formula & symmetry & theory & piezoelectric stress coefficient e_33 maximized over crystal orientation [C m⁻²] & longitudinal piezoelectric d constant maximised over direction [pC/N] & maximum shear piezoelectric coefficient d [pC/N] & absolute value of the hydrostatic piezoelectric charge coefficient [pC/N] & max. longitudinal piezo voltage constant g [mV m/N] & maximum k_t² [%] \\
\hline
AlSbO4 & I41md & r2SCAN & 0.02 & 0.1 & 0.3 & 0.1 & 1.6 & 0.0 \\
ZnIn2SeS3 & P1 & r2SCAN+rVV10 and r2SCAN & 0.37 & 5.6 & 10.4 & 0.2 & 67.8 & 1.9 \\
Zn2Al2S5 & P21 & r2SCAN & 0.25 & 2.8 & 5.3 & 0.1 & 40.3 & 0.9 \\
Ga4SnO7 & Pmn21, No. 31 & r2SCAN & 1.02 & 15.3 & 14.6 & 14.4 & 204 & 20.5 \\
CrSnVO6 & P42nm & r2SCAN+U and HSE06 & 1.00 & 3.6 & 7.4 & 3.6 & 11.0 & 0.9 \\
Zr2Ni2GaBi & I-42d, No. 122 & r2SCAN & 0.08 & 0.6 & 1.3 & 0.0 & 2.5 & 0.0 \\
LiBrO4·3H2O & P63mc, No. 186 & r2SCAN+rVV10 and r2SCAN & 0.13 & 3.7 & 2.9 & 4.0 & 77.9 & 1.1 \\
Ba(ClO3)2 & Fdd2 & r2SCAN & 0.15 & 5.7 & 17.8 & 0.0 & 96.3 & 0.7 \\